First-principles data

According to revPBE, Al₂NP (space group R3m) ((0001) plane strained biaxially by +0.75%) has a volume per atom of 15.7 Å³ per atom.

According to PBEsol, CoNiGeS₄ (space group Cm) has a volume per atom of 16.3 Å³ per atom.